Task: estimate the DFT-PBE result for Hf3Ti2SiC6 (space group P31m, trigonal) (remark: doubtful: it includes the strain energy of another functional's geometry).
Answer: ΔH_mix relative to HfSiC2 (P3m1) and HfTiC2 (P3m1) 45.26 meV per atom